Calculated properties

Mg3HfIr8 [P3m1] was studied in MACE-MPA-0 (machine-learned potential) (remark: without LO-TO splitting), where its highest phonon wavenumber at q = 0 (without LO–TO splitting) equals 242 cm⁻¹.
Within DFT (PBEsol), Nb₇Pb [I4/mmm] is found to have a reflectivity at 589 nm of 59.17 %, an index of refraction at 589 nm of 3.022, an extinction coefficient k at 589 nm of 3.665, an index of refraction at 193 nm of 1.071 and an extinction coefficient k at 193 nm of 2.628.